DFT results

Calculations on Mg substituting for Al at the Σ3 (112)[1-10] symmetric tilt grain boundary in CsCl-type RuAl (one solute atom per 0.87 nm²) with r²SCAN (remark: not checked against measurements; the host has moments that may be an artifact) yield a Rice-Wang change in the work of separation per solute atom (negative if embrittling) (solute at its most stable site on either fracture surface) of -0.83 eV, a change in the work of separation per area (solute at its most stable site on either fracture surface) of -0.15 J/m² and a free-surface segregation energy from a substitutional site in bulk RuAl (negative if bound) (solute at its most stable site on either fracture surface) of -1.17 eV.